Calculated properties

PBEsol0 run on intermetallic Sr2AgBi (Pm-3m) (remark: doubtful: it includes the strain energy of another functional's geometry) finished: energy relative to the Fm-3m ordering = 45.08 meV atom⁻¹
DFT (LDA) run on intermetallic CrPt6Cu (P4/mmm), P4/mmm-ordered, unlike-pair fraction 33% (remark: doubtful: it includes the strain energy of another functional's geometry) finished: energy relative to the Fm-3m ordering = -17.86 meV atom⁻¹
MACE-MPA-0 (machine-learned potential) run on ZrCo2Al (P4/mmm), P4/mmm order with 67% unlike pairs finished: energy relative to the Fm-3m ordering = 93.89 meV atom⁻¹
DFT (LDA) run on Pb2NbIrO6 (P4/mmm), P4/mmm order with 67% unlike pairs (remark: doubtful: it includes the strain energy of another functional's geometry) finished: energy relative to the Fm-3m ordering = 39.44 meV atom⁻¹
RPA@r2SCAN run on ordered Pt3Al0.5In0.5 (P4/mmm), P4/mmm-ordered, unlike-pair fraction 33% finished: energy relative to the Fm-3m ordering = -20.24 meV atom⁻¹
hybrid DFT (HSE06) run on Nb2MoAl (Pm-3m) (remark: doubtful: it includes the strain energy of another functional's geometry) finished: energy relative to the Fm-3m ordering = -52.45 meV atom⁻¹
DFT (r2SCAN) run on intermetallic Sr2HgSn (Pm-3m) (remark: doubtful) finished: energy relative to the Fm-3m ordering = 79.06 meV atom⁻¹
TPSS run on intermetallic TaTiW2 (Pm-3m) (remark: doubtful: it includes the strain energy of another functional's geometry) finished: energy relative to the Fm-3m ordering = 9.208 meV atom⁻¹
RPA@r2SCAN run on intermetallic NbRu2Al (P4/mmm), P4/mmm-ordered, unlike-pair fraction 33% finished: energy relative to the Fm-3m ordering = 83.67 meV atom⁻¹
SevenNet-l3i5 (machine-learned potential) run on Hf2Zr6ON (P4/mmm), P4/mmm-ordered, unlike-pair fraction 33% finished: energy relative to the Fm-3m ordering = 9.102 meV atom⁻¹
hybrid DFT (HSE06) run on Cs2LuInI6 (cesium lutetium indium iodide) (P4/mmm), P4/mmm-ordered, unlike-pair fraction 33% (remark: doubtful: it includes the strain energy of another functional's geometry) finished: energy relative to the Fm-3m ordering = 90.99 meV atom⁻¹
hybrid DFT (HSE06) run on intermetallic GdAg2In (P4/mmm), P4/mmm-ordered, unlike-pair fraction 67% (remark: doubtful: it includes the strain energy of another functional's geometry) finished: energy relative to the Fm-3m ordering = 174.0 meV atom⁻¹